formula & symmetry & system & functional & remark & result \\
\hline
cubic NiPd$_{7}$ & #225 & spin-restricted & GGA-PBEsol & - & cell length a 7.666 Å; calculated density 11.85 g/cm3; mean nearest-neighbour distance 2.710 Å \\
rhombohedral SnU & #166 & uniaxial [0001] strain of +2.4% & r²SCAN & - & mean atomic volume 24.2 A^3/atom \\
Ni5CuP & P4/mmm & - & SevenNet-l3i5 (machine-learned potential) & - & formation energy per atom -0.22 eV atom⁻¹ \\
tetragonal FeMn$_{4}$Hf$_{5}$ & #123 & - & LDA & doubtful; without LO-TO splitting & highest Γ-point phonon frequency 243 cm⁻¹ \\
tetragonal Al$_{2}$Mn$_{2}$Ba & #139 & - & MACE-MPA-0 (machine-learned potential) & doubtful: it relaxed to a cell whose proportions differ from the given one's by over 8% & formation energy per atom 0.08 eV atom⁻¹ \\
BaTeBr6 & C2/m & - & WC & - & formation energy per atom -1.36 eV atom⁻¹ \\
cubic Ir$_{2}$U & #227 & - & LDA & doubtful & lowest ω$_{opt}$(Γ) (< 0 if imaginary) -43.01 cm⁻¹ \\
cubic SnV & #198 & - & LDA & - & mean atomic volume 17.1 A^3/atom \\